Task: estimate the r2SCAN ΔSCF on r2SCAN+rVV10 geometries result for a surface Mg atom (bonded to 3 O, and to Cl of the adsorbate; 0.4 Å above the adsorbate-free surface's top heavy atom) beside the adsorbed product of the step TiCl4 → TiCl3* + Cl* on bare MgO (100) substrate (coverage 0.71 per nm²) (remark: its lab check passed, but had no case like this; its calibration, in a metal, may not carry over; the product may have lower forms).
Answer: BE(Mg 2p3/2) relative to E_vac of the surface prior to adsorption (single-line experimental calibration) 53.66 eV

Task: estimate the r2SCAN+rVV10 result for the ligand transfer F* + NbCl5 → Cl* + NbFCl4, which hands Cl to the added Al atom (originally bonded to 5 F) on α-AlF3(01-12) with one added AlF3 unit (1.92 nm² cell) (remark: not checked against measurements).
Answer: energy of the deepest minimum found relative to the separated reactants -1.94 eV and ΔE_reaction, most strongly bound state found to noninteracting products 2.01 eV

Q: What does rev-vdW-DF2 give for MoO(OH)Cl2(ads) → MoO2Cl2(ads) + H(ads) on tetragonal MoSi2(110) (Mo/Si termination)?
A: The transition-state O–H bond length for the bond being broken is 1.47 Å, the imaginary frequency of the transition state (magnitude, rigid slab) is 1054 cm⁻¹, the Bader charge on the adsorbate in the transition state (net) is -1.42 e and the ZPE correction to E_a,fwd is -0.19 eV.

Task: estimate the rev-vdW-DF2 result for the SiHCl2–H bond-breaking step SiH2Cl2* → SiHCl2* + H* on Si-terminated CoSi2(111) with 3.4 acac nm⁻² preadsorbed (1.49 nm² cell, acac: acetylacetonate) (remark: this method missed its lab check on clean surfaces' barriers; the surface itself rearranges; the layer rearranges into a lower form than its reference; an adsorbed state may be short-lived; the layer has a lower arrangement that the search missed; counts from the reactant's rearranged layer; the top may be too high, as its layer is in a higher form than the reactant's).
Answer: activation energy from the adsorbed reactant 1.02 eV

Task: estimate the hybrid DFT (HSE06) result for interstitial oxygen close to the interface of m-ZrO2(001) with amorphous SiO2 (4.1 Å into the amorphous SiO2 from interface 1, bonded to 2 Si at charge 0, bonded to 2 Si at charge -2) (remark: one site in one model; a metastable level; includes a wider rearrangement of the stack; the defect moves or rebonds away from this site; not converged with the cell's size; its depth differs with its charge; this method missed its lab check).
Answer: height of the -1/-2 charge-state transition level above the valence band maximum of monoclinic ZrO2 2.00 eV, thermodynamic transition level (-1/-2) below the monoclinic ZrO2 CBM 3.20 eV, thermodynamic charge-state transition energy (-1/-2) measured from the valence band top of amorphous SiO2 2.56 eV and E_c − E(-1/-2), amorphous SiO2 4.91 eV

Q: What does rev-vdW-DF2 give for the reaction Si3H8* → SiH3SiH2* + SiH3* on Si-terminated NbSi2(10-12) precovered with 5.2 I per nm² (1.53 nm² cell) (remark: this method missed its lab check on clean surfaces' barriers; DFT didn't follow the whole path; it binds differently on the clean surface; the clean surface's value is doubtful)?
A: The transition-state destabilisation relative to the clean surface, both energies referenced to the gas (positive = less stable) is 1.87 eV.

Task: estimate the ωB97M-V//ωB97X-D3(BJ) result for the gas-phase ion-pair formation e⁻ + PdMe2(PMe3) → PdMe(PMe3)⁺ + CH3⁻ + e⁻ (remark: not checked against measurements).
Answer: reaction threshold energy from thermochemistry at 0 K 7.71 eV

Q: What does DFT (PBEsol) give for diffusion of Sc along the (11-21)[1-100] symmetric tilt GB in hcp Ru (remark: the same calculation in r2SCAN missed its lab check)?
A: The migration energy of the Sc–vacancy pair on Ru sites along [1-100] is 1.99 eV and the migration energy of the Sc–vacancy pair on Ru sites along [11-2-6] is 1.99 eV.

Task: estimate the DFT (r2SCAN) result for an O atom (bonded to 1 In and 3 Zn; 3.03 Å from the defect) at interstitial H (charge +1; as a hydroxyl; nearest metals Zn at 2.4 Å, In at 2.5 Å, Zn at 2.5 Å, In at 2.6 Å and Zn at 3.0 Å) in amorphous In-Zn oxide (In:Zn = 1:3) (remark: such values missed their lab check; a learned potential made the glass).
Answer: C_Q (e²qQ/h) of ¹⁷O -2.09 MHz and EFG tensor asymmetry 0.47

Task: estimate the PW6B95-D3(BJ)//ωB97X-D3(BJ) result for the gas-phase oxidative addition NbHCp2 + CH3OH → NbH2(CH3O)Cp2 (remark: the same calculation in ωB97M-V missed its lab check on transition metals' reaction enthalpies; the path may end in a higher isomer of the product).
Answer: 298 K reaction enthalpy -94.3 kJ/mol

Q: What does DD-PBE0 give for an O vacancy in amorphous In-Ga-Sn oxide (In:Ga:Sn = 1:1:1) (remark: a learned potential made the glass; leaves out levels buried in the valence band; some of its traps are shallow in r2SCAN, and may ionise in a larger cell)?
A: The standard deviation across sites of the occupied Kohn–Sham defect state energy, in the 0 charge state is 0.39 eV.

Task: estimate the RPBE on r2SCAN geometries result for Nb-site B in amorphous NbN (mean over sites) (remark: not checked against measurements; a learned potential made the glass).
Answer: formation energy of the substitutional atom, bulk B and Nb references 2.08 eV

Task: estimate the binary-encounter-Bethe (BEB) theory on G0W0 levels//ωB97X-D3(BJ) result for gaseous YCl2(NHtBu) (name: (tert-butylamido)dichloroyttrium) (remark: not checked against measurements).
Answer: k_ion (Maxwellian electrons, k_BT = 2 eV) 6.3e-16 m³/s, k_ion (Maxwellian electrons, k_BT = 3 eV) 5.4e-15 m³/s, k_ion (Maxwellian electrons, k_BT = 5 eV) 3.6e-14 m³/s and k_ion (Maxwellian electrons, k_BT = 10 eV) 1.8e-13 m³/s

Task: estimate the r2SCAN+rVV10 result for the reaction Ta-N + CH3OH → Ta-OCH3 + H-N of one molecule with one Ta-N bond in amorphous Ta3N5 (at one 2.09 Å bond picked as typical, with the attacked Ta bonded to 5 N, and the leaving N to 4 Ta at angles of 97°, 99° and 148° to the bond) (remark: this method missed its lab check on reaction energies; a learned potential made the glass; other bonds change too; the search is unsure in glasses with a metal; the molecule splits at another bond first; the attacked bond doesn't fully break).
Answer: reaction energy relative to the gas-phase molecule and the pristine glass (negative = exothermic) 2.49 eV

Q: What does DFT (r2SCAN) give for Ti on Si's site next to interstitial H in 4H-SiC in P63mc (on the quasi-cubic site of Si, net spin 0 μB at charge +1 and 1 μB at charge 0) (remark: one charge is never the lowest (negative U); one vibration describes it poorly; the carrier changes its orbital on the way; from an extrapolated curve; such barriers missed their lab check, and real ones can be far lower)?
A: The classical electron-capture energy barrier from the crossing of the configuration-coordinate curves, initial charge +1 is 0.08 eV.

Q: What does ωB97M-V/SMD//B3LYP-D4 give for the wet-etch step in which HF2⁻(aq) cleaves the Si-Si bond of SiH3-SiH3 (cluster model of Si) (no further explicit waters, etchant at 1 mol/L, associative path) (remark: this method missed its lab check; B3LYP-D4 and ωB97M-V disagree, so the saddle may be misplaced; with so few waters the barrier may be far off)?
A: The ΔG‡(25 °C, largest rise from reactants or any earlier minimum) is 70.9 kJ/mol, the log10 k (Eyring, per bond, k in s⁻¹, 25 °C, 1 M etchant) is 0.4 and the base-10 logarithm of the second-order rate constant per bond in L/(mol·s) from the Eyring equation at 25 °C and infinite dilution is 0.4.

Task: estimate the PBE0-D3(BJ)/SMD//B3LYP-D4 with no outer waters and a literature proton hydration energy result for the aqueous equilibrium [Co(C3H4N2)2(H2O)4]²⁺ ⇌ [Co(C3H4N2)2(OH)(H2O)2]⁺ + H2O + H⁺ (ligand, in any protonation state: imidazole) (remark: the same calculation in ωB97M-V/SMD missed its lab check; the method's mean absolute error on like measurements is 4.1 log units).
Answer: −log₁₀ K_a (T = 25 °C) 11.2

Task: estimate the ωB97M-V//ωB97X-D3(BJ) result for the gas-phase oxidative addition CuCp + CH3OH → CuH(CH3O)Cp (remark: this method missed its lab check on transition metals' reaction enthalpies; a species has a lower, rearranged form).
Answer: 298 K reaction enthalpy 82.2 kJ/mol, Gibbs free energy of reaction at 100 °C and 1 bar 136.2 kJ/mol, Gibbs free energy of reaction at 200 °C and 1 bar 151.3 kJ/mol, Gibbs free energy of reaction at 300 °C and 1 bar 166.2 kJ/mol and Gibbs free energy of reaction at 400 °C and 1 bar 181.0 kJ/mol

Q: What does r2SCAN+rVV10 give for a T-phase (P42/nmc) Hf0.5Zr0.5O2 (112) film with 8 layers of metal ions and vacuum on both sides (indexed on a 3.6 × 3.6 × 5.2 Å cell, Hf and Zr in alternate planes, with 1 HCl taken up on each face per 37 Å² cell) (remark: not checked against measurements; it may have no barrier to the lower form; sensitive to the arrangement of H; only metastable)?
A: The average bond distance in metal layer 7 counting from the face with the higher vacuum energy is 2.107 Å and the average bond distance in metal layer 8 counting from the face with the higher vacuum energy is 2.123 Å.

Task: estimate the RPBE//r2SCAN+rVV10 result for the reaction Zr* + F* + SiH4(g) → ZrH* + SiH3F(g) at a top Zr atom (originally bonded to 6 F) on (-111)-oriented β-ZrF4 surface (1.80 nm² cell) (remark: not checked against measurements).
Answer: reaction energy ΔE for taking up the ligand 1.01 eV

Q: What does rev-vdW-DF2 give for the dissociation of adsorbed WCl into adsorbed W and Cl on the Si-terminated (112) surface of tetragonal WSi2 precovered with 12.1 Si per nm² (1.24 nm² cell) (remark: the surface itself rearranges)?
A: The transition-state W–Cl bond length for the bond being broken is 3.22 Å, the imaginary frequency of the transition state (magnitude, rigid slab) is 78 cm⁻¹, the Bader charge on the adsorbate in the transition state (net) is -0.56 e and the ZPE correction to E_a,fwd is -0.01 eV.

Q: What does r2SCAN-D4/SMD//B3LYP-D4 give for CH3C(O)OOH + SiF3(AsH2) → CH3COOH + SiF3(OAsH2) (in water) (undissociated molecules at 1 mol/L in pure water, no explicit solvent) (remark: checked against only a few measurements)?
A: The change in Gibbs energy on reaction at 25 °C is -373.7 kJ/mol.

Task: estimate the DFT (r2SCAN) result for a Ca–vacancy defect pair (Ca_Ga–V_O) in β-Ga2O3 in C2/m (charge +1, on the Ga site with 4 O at 1.84 to 1.87 Å, the O site with 3 Ga at 1.84 to 1.94 Å and the Ga site with 6 O at 1.94 to 2.07 Å) (remark: such values missed their lab check).
Answer: O 1s XPS binding energy shift from the pristine host (initial-state approximation, one atom 3.5 Å away from the defect center) 0.21 eV, O 1s XPS binding energy shift from the pristine host (initial-state approximation, one atom 3.7 Å away from the defect center) -0.17 eV, initial-state O 1s core-level binding-energy shift relative to the perfect crystal (single atom 3.8 Å from the defect center, lower value of the 2 inequivalent sites at that distance) 0.42 eV, O 1s BE(defective) − BE(pristine), initial state only, single atom, higher-valued of 2 kinds of site at 3.8 Å from the defect centre 0.55 eV, O 1s XPS binding energy shift from the pristine host (initial-state approximation, one atom 3.9 Å away from the defect center) 0.93 eV and O 1s XPS binding energy shift from the pristine host (initial-state approximation, one atom 4.2 Å away from the defect center) 0.72 eV

Q: What does PBEsol on HSE06 geometries give for a Ti–Zr defect pair (Ti_Hf–Zr_Hf) in monoclinic HfO2 in P21/c (charge -2, spin 1, about C1 symmetry, nucleus: Hf with 7 O at 2.05 to 2.25 Å, 4.02 Å from the atom with the most spin) (remark: hardly checked against measurements for such a metal; the isotropic part lacks core polarization)?
A: The ¹⁷⁷Hf isotropic hyperfine parameter a_iso is 3.33 MHz and the dipolar ¹⁷⁷Hf hyperfine coupling constant T (A∥ = a_iso + 2T) is 0.22 MHz.

Task: estimate the hybrid DFT (HSE06) result for Ga-substitutional As in freestanding ML GaS (remark: a charge is only barely stable).
Answer: stable defect charge q (E_F = midgap) 0.00 e, q_max (stable charge states) 2 e and lowest stable charge state -2 e

Task: estimate the HSE06 on r2SCAN+rVV10 geometries result for zb-Al0.67Sc0.33N:Ca,Ti with Ca on 8.33% and Ti on 8.33% of cation sites (stress-free, one quasi-random Al24Sc16Ti4Ca4N48 cell) (remark: not checked against measurements).
Answer: energy above the wurtzite phase 125.5 meV per formula unit

Task: estimate the DD-r2SCAN result for Be on B's site next to a vacancy of B in cubic BAs in F-43m (in its lowest form at each charge) (remark: the spin is unsure; not checked against measurements).
Answer: algebraically smallest eigenvalue of P_ij, the elastic dipole tensor, in the -1 charge state with E_F at the valence-band edge (positive if the crystal expands) -11.4 eV, intermediate principal value of the force dipole tensor (elastic dipole, positive for dilation of the crystal) in the -1 charge state, E_F at the valence band top 4.0 eV and maximum eigenvalue of the elastic dipole tensor P_ij for q = -1 and E_F = E_VBM (positive = expansive) 14.5 eV

Q: What does harmonic transition-state theory on rev-vdW-DF2 give for the elementary step Ni(PF3)4* → Ni(PF3)3* + PF3* on Ni-terminated δ-phase Ni2Si(100) (b < a < c setting) (remark: this method missed its lab check on barriers; the barrier may be too low, as DFT didn't follow the whole path; no saddle, as the path falls straight to the products; a reactant or product has no intact minimum)?
A: The log10 of the reaction probability per incident gas molecule at 300 °C is -1.1.

Task: estimate the DD-RSH-CAM result for an Al dopant on a La site (Al_La) in bixbyite La2O3 (on the 24d site with 6 O neighbours at a mean 2.45 Å) (remark: the carriers may be the host's own; a charge may not be stable; a further charge may be stable).
Answer: highest thermodynamically stable charge state 2 e

Task: estimate the DFT (r2SCAN) result for an O atom (bonded to 1 In and 2 Ga; 3.70 Å from the defect) at an O vacancy holding two H (charge 0; as two H on metals; the missing O was bonded to 1 In and 2 Ga; nearest metals Ga at 2.0 Å, In at 2.0 Å, Ga at 2.4 Å, Ga at 3.0 Å and Ga at 3.2 Å) in amorphous oxide of In and Ga in the atomic ratio 1:5 (remark: such values missed their lab check; a learned potential made the glass).
Answer: C_Q (e²qQ/h) of ¹⁷O 5.21 MHz and EFG tensor asymmetry 0.74

Task: estimate the r2SCAN+rVV10 result for an adatom of Ni on free-standing pentagonal monolayer PdS2 (remark: depends on the cell's size; not checked against measurements).
Answer: binding energy of the free neutral atom to the sheet (positive if bound) 3.66 eV

Q: What does LAK on r2SCAN geometries give for an O atom (bonded to 1 Ga and 2 Zn; 3.03 Å from the defect) at an O vacancy holding two H (charge 0; as two H on metals; the missing O was bonded to 1 In, 1 Ga and 1 Zn; nearest metals Ga at 1.7 Å, Zn at 2.0 Å, In at 2.6 Å, Zn at 3.0 Å and In at 3.6 Å) in low-density a-InGaZnO4 model with ρ = 5.24 g·cm⁻³ (remark: such values missed their lab check; a learned potential made the glass; includes a lasting rearrangement of the glass)?
A: The C_Q (e²qQ/h) of ¹⁷O is 3.94 MHz.